r²SCAN+rVV10 gives the band of the symmetric Si-H stretch of SiH3 bonded to Si (one mode per cell) at the reacting site after the step Si2H6(g) → SiH3* + SiH3* (at neighbouring atoms of two dimers in one row (bare Si and bare Ge)) on Si(001)-(2×1) surface terminated with hydrogen except at the reaction site (2.4 nm² cell) (remark: not checked against measurements; this method's intensities are noisy on Si and Ge, and weak ones by twofold or more; the product may have lower forms) an infrared band strength per cell for out-of-plane polarisation of 10 km/mol. r²SCAN+rVV10 gives the band of the rock of CH3 bonded to Si (mixed with the antisymmetric Si-C stretch of CH3 bonded to Si; skeletal bend at Si bonded to three C and O; the 2nd highest in wavenumber of 3 such; 8 modes per cell) on α-cristobalite SiO₂(101) with 2.4 trimethylsilyl-capped oxygen atoms and 2.4 OH groups per nm² (1.6 nm² cell) (remark: not checked against measurements; one of several forms of this termination) an infrared band strength per cell for out-of-plane polarisation of 9.2 km/mol.